Within PBE, rock-salt vanadium monocarbide is found to have a bulk modulus K of 307 GPa. tetragonal lead hafnate (space group I4/m) was studied in PBEsol, where its formation energy per atom equals -2.55 eV atom⁻¹.